At the r²SCAN level, MoScSi (space group Pnma) shows a magnetization M of 0.00 Bohr magnetons per atom. At the r²SCANh level, Zn2SrN2 (space group P-3m1) shows a magnetization M of 0.00 Bohr magnetons per atom. According to r²SCAN+rVV10, Mo4BaSb2O16 (space group C2/c) has a volume per atom of 14.5 Å^3/atom. According to HSE06, Ga2AgTb (space group Cmcm) (remark: 4f levels left out) has a calculated electronic band gap of 0.00 eV. At the r²SCAN level, Co3Rb8O8 (space group C2/m) shows a ρ of 3.68 g/cm3, a formation energy ΔEcp relative to the most competing phases of 6 meV atom⁻¹ and an E_coh per atom of 3.66 eV/atom. According to r²SCAN, Ti5Sb (space group C2/m) (remark: the magnetic order is undecided) has a magnetization M of 0.61 Bohr magnetons per atom. According to r²SCAN, Al3BaSi (space group I4mm) has a ρ of 3.64 g/cm3, a formation energy ΔEcp relative to the most competing phases of 48 meV atom⁻¹, an E_coh per atom of 3.77 eV/atom and a density of states at the Fermi energy of 0.31 per eV per atom. At the HSE06 level, AlSe (space group R3m) shows a calculated electronic band gap of 1.86 eV.